compound  symmetry  system  method  remark  result
CuInSn2O6  R3  -  PBE  -  density of states within about 0.4 eV of the Fermi level 0.147 states/eV per atom
Sn2SiGe3  P3m1  Ga substituting for Sn (site 2 of 2), 1 in 8  optB88-vdW  -  density of states within about 0.4 eV of the Fermi level 0.138 states/eV per atom
SrCu2O3  Cmmm  neutral Sr vacancy, 36-atom cell  r2SCAN  -  density of states within about 0.4 eV of the Fermi level 0.279 states/eV per atom
ZrTiCN  R3m, No. 160  -  PBEsol  -  density of states within about 0.4 eV of the Fermi level 0.326 states/eV per atom
Bi2AlGa  P3m1, No. 156  neutral interstitial Al, supercell of 36 atoms  LDA  doubtful  density of states within about 0.4 eV of the Fermi level 0.142 states/eV per atom
HfMoCN  P3  Ru substituting for Mo (6-fold site), 1 in 9  r2SCAN  -  density of states within about 0.4 eV of the Fermi level 0.273 states/eV per atom
MgCdCu2O4  Pm  -  r2SCAN  -  density of states within about 0.4 eV of the Fermi level 0.407 states/eV per atom; spin polarisation near the Fermi level -73.00 %; largest spin moment on one atom 0.612 μB
ZnCuO2  R3m, No. 160  -  BLYP  -  density of states within about 0.4 eV of the Fermi level 0.637 states/eV per atom
Co6ZrGe6  P-31m, No. 162  Pb substitutional on Ge (site 3 of 3), 1 of 18 replaced  r2SCAN  -  density of states within about 0.4 eV of the Fermi level 0.600 states/eV per atom
Au2PbP2  Cmcm  -  PBEsol  -  density of states within about 0.4 eV of the Fermi level 0.325 states/eV per atom
GaIn2As2Sb  P3m1, No. 156  -  r2SCAN  -  density of states within about 0.4 eV of the Fermi level 0.066 states/eV per atom
MoW3S4Te4  Pm, No. 6  neutral S vacancy defect (site 1 of 4), supercell of 24 atoms  r²SCAN+D3(BJ)  -  density of states within about 0.4 eV of the Fermi level 0.281 states/eV per atom
Ga2AlPSb2  P3m1  Ge substituting for Al, 1 in 4  PBEsol  -  density of states within about 0.4 eV of the Fermi level 0.134 states/eV per atom
SnRh2  Pnma, No. 62  In substitutional on Sn, In doping level: 12.5%  r2SCAN  -  density of states within about 0.4 eV of the Fermi level 0.686 states/eV per atom
Zr2CS MAX phase  P6_3/mmc, No. 194  neutral S vacancy defect, supercell of 32 atoms  r2SCAN  -  density of states within about 0.4 eV of the Fermi level 0.237 states/eV per atom
TiSi2TaC4  P3m1, No. 156  -  SCAN  -  density of states within about 0.4 eV of the Fermi level 0.237 states/eV per atom
Cr3HfN4  Pm-3m, No. 221  Nb substitutional on Cr, 1 of 12 replaced  PBEsol  not the ground state; doubtful  density of states within about 0.4 eV of the Fermi level 0.404 states/eV per atom; net spin moment of the cell 30.2 μB
PdTeSe  P3m1, No. 156  S substitutional on Se, 1 of 9 replaced  r²SCAN+rVV10  -  density of states within about 0.4 eV of the Fermi level 0.403 states/eV per atom
NiCoSi4  R-3m, No. 166  Cu substitutional on Ni, 1 of 4 replaced  PBE  -  density of states within about 0.4 eV of the Fermi level 0.193 states/eV per atom
Pd2Si  P31m  -  PBE  -  density of states within about 0.4 eV of the Fermi level 0.211 states/eV per atom
VScB4  Pmmm, No. 47  neutral B vacancy defect (site 1 of 2), supercell of 24 atoms  PBE  -  density of states within about 0.4 eV of the Fermi level 0.297 states/eV per atom
TaNbAsP  Imm2  Hf substituting for Nb, 1 in 9  PBEsol  -  density of states within about 0.4 eV of the Fermi level 0.249 states/eV per atom
VTaN2  P3, No. 143  neutral Ta antisite on the vanadium site (site 1 of 3), supercell of 36 atoms  LDA  doubtful  density of states within about 0.4 eV of the Fermi level 0.312 states/eV per atom
IrPdSi2  Pmn21  Zn substituting for Pd, 25% Zn  r2SCAN  -  density of states within about 0.4 eV of the Fermi level 0.271 states/eV per atom